Simulation summary

* hafnon (HfSiO₄), point defect Sc_Hf, charge 0, spin 1/2, about C1 symmetry, nucleus: O with 1 Si at 1.65 Å and 2 Hf at 2.18 to 2.27 Å, 2.45 Å from the atom with the most spin: HSE06 (remark: a lower, rearranged state exists) isotropic ¹⁷O hyperfine constant A_iso -31.4 MHz, axial component of the ¹⁷O hyperfine tensor, (A∥ − A_iso)/2 -33.6 MHz, ¹⁷O quadrupolar coupling constant C_Q 2.98 MHz, quadrupole asymmetry parameter 0.31, integrated spin magnetization in the atom's Voronoi volume 0.198 electrons, s-orbital spin population in the atom's PAW sphere 0.005 electrons
* Sc/W co-doped tetragonal HfO₂ (P42/nmc) with 12.5% Sc and 6.25% W on the cation sites, fully relaxed, single Hf₂₆Sc₄W₂O₆₄ SQS: r²SCAN+rVV10 (remark: the tetragonal cell is distorted, and is tetragonal only on average) mean atomic charge of Sc from Bader analysis 2.14 e, mean atomic charge of Hf from Bader analysis 2.74 e, mean atomic charge of W from Bader analysis 3.13 e, mean atomic charge of O from Bader analysis -1.34 e
* amorphous In-Ga-Zn oxide (In:Ga:Zn = 3:2:1), In atom (bonded to 6 O; to 5 O without the defect; 3.88 Å from the defect) at an O vacancy (charge 0; the missing O was bonded to 2 In and 1 Ga; nearest metals In at 1.5 Å, In at 1.8 Å, Ga at 2.2 Å, In at 3.6 Å and Ga at 3.7 Å): r2SCAN (remark: such values missed their lab check, which had only other elements; a learned potential made the glass; the structure isn't a minimum in HSE06) C_Q (e²qQ/h) of ¹¹⁵In 235 MHz, η (EFG) 0.62
* Ir(PF₃)* dissociation to Ir* + PF₃* on the Si-terminated (011) surface of IrSi, axes ordered b < a < c, with a precoverage of 16.5 Si per nm², A = 1.57 nm²: optB88-vdW//rev-vdW-DF2 (remark: the same calculation in rev-vdW-DF2 missed its lab check on clean surfaces' barriers; the surface itself rearranges; the layer rearranges into a higher form than its reference, and a lower one may exist; only an estimate, as no saddle converged) intrinsic activation energy of the surface step, from the adsorbed reactant 1.30 eV
* bare rutile SnO2(110), ligand transfer O* + Htfac → O-H* + tfac* (tfac = trifluoroacetylacetonate), which hands tfac to a top Sn atom (originally bonded to 5 O), 1.29 nm² cell: r²SCAN+rVV10 (remark: sensitive to the slab's thickness) zero-point correction to the adsorption energy before reaction 0.01 eV, difference in zero-point vibrational energy between the product and the separated reactants 0.00 eV
* CaSi₂ in R3̄m, rearranged defect that began as C on Ca's site: r2SCAN (remark: a host atom left its site as it relaxed) relaxation volume in a 192-site supercell -5.0 Å³, separation between the defect atom and its nearest Si neighbour 1.76 Å, distance between the C defect atom and the centre of its original site 1.84 Å, Bader net charge of the carbon atom forming the defect -2.48 e
* unsupported 6-cation-layer (100) slab cleaved from ferroelectric o-HfO₂ (Pca21), polar axis along c, 1×2 supercell, clean surfaces, 2 In substituting for Hf in the second cation layer, 1 O vacancy, both per 51 Å² supercell: LDA on r²SCAN+rVV10 geometries (remark: the same calculation in r2SCAN+rVV10 missed its lab check; the doped film is only metastable with the dopants in the middle; includes a rearrangement of a face with the dopants in the middle) In segregation energy from the middle of the slab, negative values favourable -0.177 eV per In
* HfB₂ in P6/mmm, H trapped at a vacancy of B, H adjacent to 1 B, relative to the vacancy-free host and H₂ gas, pure B as reservoir for the removed B: RPBE on rescaled r²SCAN geometries (remark: not checked against measurements) solution energy without ZPE correction 2.64 eV, solution energy E_sol with r²SCAN ZPE 2.69 eV
* amorphous SiO₂ (low density), reaction Si-O + H2 → Si-H + H-O of one molecule with one Si-O bond, lowest-lying among such bonds considered: r²SCAN on r²SCAN+rVV10 geometries (remark: barely checked against measurements; the glass is a bond-switching model; probably about 0.2 eV too low, to judge by coupled cluster on molecules) transition-state energy relative to the gas-phase molecule and pristine glass 2.06 eV
* lone nitrogen adatom on monolayer WS₂: PBEsol (remark: not checked against measurements; the adatom is metastable, as it's lower once it enters or rearranges the surface) E_ads (vs. isolated atom, negative = bound) -1.652 eV
* bare Ru(0001), band of the Si-H stretch of SiH bonded to three Ru (one mode per cell) at the reacting site before the step SiH3* → SiH2* + H* (earlier: SiH4 dissociates at its bond to H), 1.0 nm² cell: r²SCAN+rVV10 (remark: other bonds also changed, which the equation doesn't show) mean bond length ⟨r⟩ of the stretching bonds 1.482 Å, longitudinal Cartesian force constant between the bonded atoms 17.0 eV/Å²
* H-decorated P_Si near the (001) Si–HfO₂ interface, 3.1 Å inside the Si from interface 1, where its top (001) surface meets HfO₂: HSE06 (remark: one site in one model) net spin moment, q = -2 0.00 μ_B
* Mg impurity at the Σ7 (321)[1̄11] symmetric tilt grain boundary of face-centered cubic Ir, area per solute atom of 0.83 nm²: RPBE (remark: the same calculation in r2SCAN missed its lab check) segregation energy at the most stable site, relative to a substitutional site in bulk Ir (negative = favorable segregation) -0.20 eV
* the reaction AlH3(N(CH3)3)* → AlH2(N(CH3)3)* + H* on Al-terminated Al3Ti(110) precovered with 10.0 Cl per nm², 1.4 nm² cell: harmonic transition-state theory on rev-vdW-DF2 (remark: this method missed its lab check on clean surfaces' barriers; the surface itself rearranges; an adsorbed state may be short-lived; it may split as it lands; the layer has a lower arrangement that the search missed; the layer rearranges into a higher form than its reference, and a lower one may exist; may include a further rebuilding of the surface; no saddle, and the path may rise further; may be too fast, as any rise to the separated fragments isn't counted) log10 of the forward rate coefficient in s⁻¹ at 200 °C 5.8, log10 of the forward rate coefficient in s⁻¹ at 300 °C 7.1, log10 of the forward rate coefficient in s⁻¹ at 400 °C 8.0
* AlN, S_N–S_N complex, charge 0, atom: Al with 2 N at 1.86 to 1.87 Å, 2 S at 2.22 to 2.42 Å and 2 Al at 2.45 to 2.63 Å, 2.2 Å from the defect: HSE06 ΔSCF on r²SCAN geometries (remark: such values missed their lab check, which had only other elements) Al 2p core-level shift relative to the perfect crystal -1.31 eV
* rutile GeO₂, Si_Ge–As_Ge complex, charge 0, spin 1/2, about C2v symmetry, nucleus: Ge with 6 O at 1.87 to 1.92 Å, 2.93 Å from the atom with the most spin: PBEsol on HSE06 geometries (remark: this charge is never the stable one) integrated spin magnetization in the atom's Voronoi volume 0.010 electrons